formula, case, method, remark, result
free-standing (111) slab of polar orthorhombic (Pca21) Hf₀.₅Zr₀.₅O₂ with 5 cation layers, "polar axis c, Hf and Zr in alternate planes, in-plane lattice relaxed, with areas as cut, bare", PBEsol on r²SCAN+rVV10 geometries, not checked against measurements, "bulk energy difference ΔE, parent phase minus monoclinic (P21/c) phase 55.2 meV per cation; E_vac(P+ face) − E_vac(P− face) -1.91 eV"
a free-standing (111) film of 3 cation layers cut from polar orthorhombic (Pca21) ZrO2, "polar axis c, with 4 × (O replaced by 2 F) on each face per 46 Å² cell", r²SCAN on r²SCAN+rVV10 geometries, not checked against measurements, "bulk energy difference ΔE, parent phase minus monoclinic (P21/c) phase 50.0 meV per cation"
"unsupported r-HfO₂(111) film (R3, 5 cation layers)", "indexed on a 5.1 × 5.1 × 5.1 Å cell, with 4 H2O taken up on each face per 44 Å² cell, faces named by its polarization as cut", r²SCAN+rVV10, not checked against measurements, "bulk energy difference ΔE, parent phase minus monoclinic (P21/c) phase 189.1 meV per cation"